{"compound": "AlH3(N(CH3)3) adsorbed on Mo(110) precovered with 10.7 O per nm²", "system": "1.12 nm² cell", "method": "rev-vdW-DF2", "remark": "the layer rearranges into a higher form than its reference, and a lower one may exist; an adsorbed state may be short-lived; it may split as it lands; the layer has a lower arrangement that the search missed", "net charge of the adsorbed species by Bader analysis [e]": 0.31, "adsorption-induced work function shift Δφ [eV]": -2.11, "highest harmonic vibrational frequency of the adsorbate [cm^-1]": 3048}
{"compound": "wurtzite GaN", "space_group": "P63mc", "system": "Ca on Ga's site next to Li on Ga's site, charge -2, spin 1/2, about Cs symmetry, nucleus: Ga with 4 N at 1.92 to 1.96 Å, 4.65 Å from the atom with the most spin, mean of 2 alike", "method": "r²SCAN on HSE06 geometries", "⁶⁹Ga quadrupole coupling constant [MHz]": 4.73, "site spin magnetisation (Voronoi-cell integration) [electrons]": 0.002}
{"compound": "rhombohedral germanium telluride", "space_group": "R3m, #160", "system": "polar rhombohedral structure, in uniaxial strain normal to (10-10), lateral lattice held", "method": "r²SCAN", "remark": "on a k-mesh that may miss the band edges", "calculated E_gap (tensile strain = 3.8%) [eV]": 0.68, "calculated E_gap (tensile strain = 4.5%) [eV]": 0.73, "calculated E_gap (tensile strain = 6%) [eV]": 0.73}
{"compound": "wurtzite AlN", "space_group": "P63mc", "system": "Sb on Al's site, charge +2", "method": "r²SCAN + T-matrix", "remark": "not checked against measurements; the defect's scattering is probably a little low; a charged defect's resonance can depend on the cell's size", "minimum resonant phonon-scattering frequency, sharp or broad, from the phase shifts δ(ω) [THz]": 4.3}